DFT results

titanium silicon carbide [P6_3/mmc], O_i, kick-out configuration with O on the C site, in equilibrium with 1 bar H2O and 1 bar H2, provided no compound precipitates by RPBE on rescaled r2SCAN geometries (remark: not checked against measurements; the lowest interstitial has a host atom off its site, which may take a high barrier to reach) → log₁₀ ceq (dissolved O atoms per host atom, T = 100 °C) -3.2, log₁₀ ceq (dissolved O atoms per host atom, T = 400 °C) -2.6, log₁₀ ceq (dissolved O atoms per host atom, T = 800 °C) -2.2
vanadium disilicide [P6_222], O_i, at 1 bar O2, assuming no compound formation by PBEsol on rescaled r2SCAN geometries (remark: not checked against measurements) → log₁₀ ceq (dissolved O atoms per host atom, T = 100 °C) -6.6, log₁₀ ceq (dissolved O atoms per host atom, T = 400 °C) -5.7, log₁₀ ceq (dissolved O atoms per host atom, T = 800 °C) -5.2